DFT results

Q: What does RPBE give for the (20$\bar{1}$) monoclinic Zr$_2$NiGa$_3$ surface in Cm?
A: The RPBE adsorption energy of N is -1.35 eV.

Q: What does RPBE give for the (01-15) surface of ScZr2N2 in R-3m?
A: The RPBE adsorption energy of N is -2.45 eV.

Task: estimate the RPBE result for the (001) monoclinic MoSb$_2$Se surface in P2$_1$/c.
Answer: RPBE adsorption energy of N 1.61 eV

Q: What does RPBE give for the (10$\bar{1}$1) hexagonal Sc$_{12}$ZrAl$_3$ surface in P$\bar{6}$m2?
A: The RPBE adsorption energy of N is -3.32 eV.

Task: estimate the RPBE result for the (100) surface of CeAsS in Pnma.
Answer: RPBE adsorption energy of N 1.65 eV

Task: estimate the RPBE result for the (01$\bar{1}$8) rhombohedral Ti$_4$C$_3$P surface in R$\bar{3}$m.
Answer: RPBE adsorption energy of N -0.08 eV

Q: What does RPBE give for orthorhombic La$_3$Ir$_2$Cu in Pnma?
A: The RPBE adsorption energy of N is -1.06 eV.

Task: estimate the RPBE result for the (101) τ-manganese aluminum surface.
Answer: RPBE adsorption energy of N -0.45 eV

Q: What does RPBE give for the (201) orthorhombic Sc$_4$GeTe$_3$ surface in Cmmm?
A: The RPBE adsorption energy of N is -0.48 eV.

Q: What does RPBE give for the (210) orthorhombic CaSmGa surface in Pnma?
A: The RPBE adsorption energy of N is -1.79 eV.

Task: estimate the RPBE result for the (001) tetragonal LaMn$_2$Ge$_2$ surface in I4/mmm (slab: large).
Answer: RPBE adsorption energy of N -0.43 eV

Task: estimate the RPBE result for the (110) surface of Ta4MoFe in P4/mmm (slab: large).
Answer: RPBE adsorption energy of N -2.56 eV